[r2SCAN+rVV10] Bi₂SrTe₄ (R3̄m): lowest Γ-point optical vibrational wavenumber = 27 cm⁻¹, highest zone-centre vibrational frequency including the LO shift = 169 cm⁻¹, mean polar phonon frequency = 61 cm⁻¹